{"formula": "F/Mo(100) at a coverage of 1.3 atoms/nm²", "case": "recoil ejection of F from the surface, kick along the outward normal to the F atom, which has 2 F-Mo bonds to the surface and is outermost, 0.79 nm² cell at 0 K, one trajectory after a recoil of 5.767 eV", "xc": "r2SCAN molecular dynamics", "remark": "the fragment may still share charge with the slab where its flight was stopped", "magnetic moment within the F's atomic spheres (at 7.25 fs) [μB]": 0.00, "magnetic moment within the F's atomic spheres (at 15.54 fs) [μB]": 0.00, "magnetic moment within the F's atomic spheres (at 23.63 fs) [μB]": 0.00, "magnetic moment within the F's atomic spheres (at 35.03 fs) [μB]": 0.00, "magnetic moment within the F's atomic spheres (at 48.22 fs) [μB]": 0.34}
{"formula": "fluorinated bixbyite In2O3(111), with 10.1 F per nm²", "case": "recoil ejection of F from the surface, kick along the outward normal to the F atom, which has 1 F-In bond to the surface and is outermost, 1.78 nm² cell at 0 K, one trajectory after a recoil of 4.362 eV", "xc": "r2SCAN molecular dynamics", "magnetic moment within the F's atomic spheres (at 8.41 fs) [μB]": 0.00, "magnetic moment within the F's atomic spheres (at 18.72 fs) [μB]": 0.00, "magnetic moment within the F's atomic spheres (at 31.9 fs) [μB]": 0.34, "magnetic moment within the F's atomic spheres (at 45.11 fs) [μB]": 0.46, "magnetic moment within the F's atomic spheres (at 62.72 fs) [μB]": 0.53}
{"formula": "monoclinic-phase HfO₂ (-111), bare, then loaded with HF at 0.8 per square nanometre", "case": "recoil ejection of F from the surface, kick along the outward normal to the F atom, which has 2 F-Hf bonds to the surface and lies 0.81 Å below the highest atom, 1.31 nm² cell at 0 K, one trajectory after a recoil of 8.47 eV", "xc": "r2SCAN molecular dynamics", "remark": "the fragment may still share charge with the slab where its flight was stopped", "magnetic moment within the F's atomic spheres (at 5.91 fs) [μB]": 0.00, "magnetic moment within the F's atomic spheres (at 12.35 fs) [μB]": 0.00, "magnetic moment within the F's atomic spheres (at 18.33 fs) [μB]": 0.00, "magnetic moment within the F's atomic spheres (at 26.37 fs) [μB]": 0.00, "magnetic moment within the F's atomic spheres (at 35.26 fs) [μB]": 0.00, "magnetic moment within the F's atomic spheres (at 44.26 fs) [μB]": 0.00}
{"formula": "originally bare monoclinic ZrO₂(-111) on which O has been replaced by 2 F at 0.8 per nm²", "case": "recoil ejection of F from the surface, kick along the outward normal to the F atom, which has 2 F-Zr bonds to the surface and lies 0.18 Å below the highest atom, 1.33 nm² cell at 0 K, one trajectory after a recoil of 8.194 eV", "xc": "r2SCAN molecular dynamics", "remark": "the fragment may still share charge with the slab where its flight was stopped", "magnetic moment within the F's atomic spheres (at 55.68 fs) [μB]": 0.26}